DFT results

r2SCAN+rVV10 run on radium titanium oxide (RaTiO₃) [#194], (101̄3) surface plane (remark: may be polar) finished: surface energy γ = 1.38 J m⁻²